Calculated properties

According to GGA-PBEsol, ZrGe<sub>3</sub>O<sub>8</sub> [Immm, #71] has a volume of 10.3 Å3/atom.
At the GGA-PBEsol level, TiZr2NbSi4 [Pmm2] shows a cell parameter a of 3.718 Å, a unit cell dimension b of 7.645 Å, a c-axis lattice parameter of 4.560 Å, a density ρ of 5.580 g/cm^3 and an average nearest-neighbor distance ⟨d<sub>NN</sub>⟩ of 2.662 Å.